First-principles data

According to PBEsol, the band of the bend of OH bonded to Si (mixed with the Si-O stretch of OH bonded to Si; motion of the slab's own bonds; the higher in wavenumber of 2 such; 2 modes per cell) at the reacting site before the step O-SiMe3* + ZrCl4 → O-ZrCl3* + SiMe3Cl (earlier: SiMe3(NMe2) binds at O-H and loses NMe2 as HNMe2) on α-cristobalite SiO₂(101) surface with 4.9 single silanol groups per nm² (1.6 nm² cell) (remark: not checked against measurements) has an infrared intensity per cell for polarization perpendicular to the surface of 11 km/mol.